Simulation summary

HSE06 hybrid DFT gives Ba$_{2}$Sr$_{2}$SnS$_{5}$ [Cm, no. 8] (remark: doubtful: it includes the strain energy of another functional's geometry) a mixing energy relative to Sr$_{4}$SnS$_{5}$ and Ba$_{4}$SnS$_{5}$ in the I4/m structure of 7.706 meV atom⁻¹.